DFT results

According to r²SCAN on r²SCAN+rVV10 geometries, a surface W atom (bonded to 10 W, and to C and Ru of the adsorbate; 0.1 Å above the adsorbate-free surface's top heavy atom) beside the adsorbed product of the step Ru(dmbd)(CO)3 → Ru(dmbd)(CO)2* + CO* (dmbd = 2,3-dimethylbutadiene) on bare W(110) (coverage 0.88 per nm²) (remark: the product may have lower forms) has a ground-state q_Bader(W) of 0.43 e and a QTAIM charge of W in the presence of the core hole, including the hole's charge of -0.16 e.